Computed values

La2Ti2O7 in Cmc21, -3.6% uniaxial strain along [010], other dimensions held | GGA-PBEsol | total energy per atom referenced to zero strain: 11.92 meV per atom | uniaxial stress (+ tensile, − compressive): -8.710 GPa